formula; space group; method; V/N [Å^3/atom]
tetragonal As4W3; I4/mmm, tetragonal; PET-OMAD-S (machine-learned potential); 15.7